{"compound": "PbHgS2", "space_group": "I-42d", "method": "PET-MAD-S 1.6 (machine-learned potential)", "atomic volume [A^3/atom]": 26.8}
{"compound": "Sc4GaC2Pb", "space_group": "P-6m2", "method": "r2SCAN-L", "atomic volume [A^3/atom]": 17.9}
{"compound": "Hf3Co6B3Si2Ge", "space_group": "Fmm2", "system": "(001)-plane biaxial strain: -2.25%", "method": "r2SCAN+rVV10+SOC", "atomic volume [A^3/atom]": 11.3}
{"compound": "Co-Zn-Pd compound CoZn6Pd", "space_group": "P4/mmm", "system": "at 5 GPa", "method": "DFT (PBEsol)", "atomic volume [A^3/atom]": 12.6}
{"compound": "Y2OsPt3Si4", "space_group": "P-4m2", "system": "-1.2% biaxial strain in the (001) plane", "method": "HSE06 hybrid DFT", "atomic volume [A^3/atom]": 16.6}
{"compound": "silver scandium gallium sulfide Ag2ScGaS4", "space_group": "I-42m", "method": "r2SCAN meta-GGA", "atomic volume [A^3/atom]": 22.8}
{"compound": "molybdenum triboride", "space_group": "R-3m", "method": "SevenNet-0 (machine-learned potential)", "atomic volume [A^3/atom]": 9.2}
{"compound": "InGa4Al2As7", "space_group": "R3m", "method": "r2SCAN meta-GGA", "atomic volume [A^3/atom]": 23.6}